DFT (r2SCAN) run on rock-salt MgS (space group Fm-3m) finished: formation enthalpy = -1.68 eV per atom; vs measured: formation enthalpy = -346 kJ/mol, or -1.793 eV/atom (298.15 K)
DFT (r2SCAN) run on CsNa4LiLu10O18 (space group #12) finished: formation enthalpy = -3.25 eV per atom
DFT-PBEsol run on Pt6ZnGa5 (space group P-62m) finished: formation enthalpy = -0.59 eV per atom
DFT (r2SCAN) run on ScV2N (space group P4/nmm) finished: formation enthalpy = -1.06 eV per atom
DFT (r2SCAN) run on La2Nb3C5 (space group Pmmn) finished: formation enthalpy = -0.46 eV per atom
DFT (r2SCAN) run on MgScReN4 (space group #62) finished: formation enthalpy = -0.97 eV per atom
DFT (r2SCAN) run on YCo3Ge2 (space group #191) finished: formation enthalpy = -0.35 eV per atom
r2SCAN+U+rVV10 run on Ba4Fe6O12Te (space group #217) finished: formation enthalpy = -2.12 eV per atom
DFT (r2SCAN) run on HfCd (space group #164) finished: formation enthalpy = -0.03 eV per atom
DFT (r2SCAN) run on RaBa23Bi15O61(NO3) (space group #160) finished: formation enthalpy = -1.88 eV per atom
DFT (r2SCAN) run on Os3Si4P3 (space group #229) finished: formation enthalpy = -0.33 eV per atom
DFT (r2SCAN) run on Zr3Cu4Sn4 (space group I-42m) finished: formation enthalpy = -0.32 eV per atom
DFT (r2SCAN) run on SnV4O12 (space group R-3) finished: formation enthalpy = -2.36 eV per atom
DFT (r2SCAN) run on Pt5Al (space group P-62m) finished: formation enthalpy = -0.40 eV per atom
DFT (r2SCAN) run on ZrRhAl2 (space group Cmcm) finished: formation enthalpy = -0.85 eV per atom
DFT (r2SCAN) run on ThCr2Si2-type SrPd2Sb2 finished: formation enthalpy = -0.82 eV per atom